DFT results

Crystal & System & Method & Remark & Result \\
\hline
clean Ru(0001) surface & reaction Hf(OtBu)4 → C16H35HfO4* + H* (by C-H scission; Hf(OtBu)4 = tetrakis(tert-butoxo)hafnium) at a full inhibitor layer of butanal (bound by butanal → C4H7O* + ½ H2; 3.8 per nm²), 10 Pa gas pressure, 1.57 nm² cell & transition-state theory on optB88-vdW//r2SCAN+rVV10 & not checked against measurements; the inhibitors move aside, over an unknown barrier; with estimated vibrations & Arrhenius activation energy of the reaction from the adsorbed state (250 °C) 1.58 eV; log10 of the rate constant of the reaction from the adsorbed state in s⁻¹ (250 °C) -3.8; log10 of the reverse rate constant in s⁻¹ (250 °C) 12.1; log10 of the reaction probability per collision (250 °C) -12.5 \\
clean W(110) surface & reaction HfCp(NMe2)3 → C11H22HfN3* + H* (by C-H scission; HfCp(NMe2)3 = (cyclopentadienyl)tris(dimethylamido)hafnium) at a full inhibitor layer of HCOOH (bound by HCOOH → CHO2* + ½ H2; 7.4 per nm²), 10 Pa gas pressure, 1.48 nm² cell & transition-state theory on optB88-vdW//r2SCAN+rVV10 & not checked against measurements; the inhibitors move aside, over an unknown barrier; with estimated vibrations & Arrhenius activation energy of the reaction from the adsorbed state (250 °C) 1.23 eV; log10 of the rate constant of the reaction from the adsorbed state in s⁻¹ (250 °C) 1.2; log10 of the reverse rate constant in s⁻¹ (250 °C) 7.7; log10 of the reaction probability per collision (250 °C) -12.5 \\
amorphous SiO2 with 4.1 OH per nm² & reaction [C5H13O2Si]* + Mo(CO)6 → [C5H13O2Si]Mo(CO)5* + CO at a full inhibitor layer of trimethoxy(propyl)silane (bound by Si(nPr)(OMe)3 + H* → SiC5H13O2* + CH4O; 2.8 per nm²), 1.45 nm² cell, gas at 10 Pa & transition-state theory on r2SCAN+rVV10 & not checked against measurements; one patch of a glass that a learned potential made; the slab has a lower form; with estimated vibrations & Arrhenius activation energy of the reaction from the adsorbed state (250 °C) 1.55 eV; log10 of the prefactor of the reaction from the adsorbed state in s⁻¹ (250 °C) 12.1; log10 of the rate constant of the reaction from the adsorbed state in s⁻¹ (250 °C) -2.8; log10 of the reverse rate constant in s⁻¹ (250 °C) 9.8; log10 of the reaction probability per collision (250 °C) -15.8 \\
amorphous Si3N4 with 4.3 NH2 and 4.3 NH per 100 Å² of surface & reaction N-H* + MoCl5 → N-MoCl4* + HCl at a full inhibitor layer of methanesulfonic acid (bound by MeSO3H + NH2* → CH3SO3* + NH3; 3.4 per nm²), 10 Pa gas pressure, 1.16 nm² cell & transition-state theory on HSE06-D3(BJ)//r2SCAN+rVV10 & not checked against measurements; an unconfirmed saddle; its edge-sharing tetrahedra may be unusually reactive; one patch of a glass that a learned potential made; the slab has a lower form; with estimated vibrations & Arrhenius activation energy of the reaction from the adsorbed state (400 °C) 2.06 eV; log10 of the rate constant of the reaction from the adsorbed state in s⁻¹ (400 °C) -2.2; log10 of the reverse rate constant in s⁻¹ (400 °C) -1.3; log10 of the reaction probability per collision (400 °C) -15.0 \\